DFT results

BiIn3Sn2 (P21/m) was studied in DFT-r2SCAN, where its ε″ (interband, 3 eV) equals 7.5 and its ε″ (interband, 5 eV) equals 2.9.

LaRhTe (P3m1) was studied in DFT-r2SCAN, where its ε″ (interband, 0.5 eV) equals 4.1, its ε″ (interband, 0.75 eV) equals 3.2, its ε″ (interband, 1 eV) equals 5.5, its ε″ (interband, 1.25 eV) equals 19, its ε″ (interband, 1.5 eV) equals 24 and its ε″ (interband, 2 eV) equals 14.

LaNRh (P42/mmc) was studied in DFT-r2SCAN, where its ε″ (interband, 3 eV) equals 8.0 and its ε″ (interband, 5 eV) equals 6.5.

Within DFT-r2SCAN, LaSiY (P4/nmm) is found to have an ε″ (interband, 0.5 eV) of 23, an ε″ (interband, 0.75 eV) of 18, an ε″ (interband, 1 eV) of 17, an ε″ (interband, 1.25 eV) of 16, an ε″ (interband, 1.5 eV) of 12 and an ε″ (interband, 2 eV) of 20.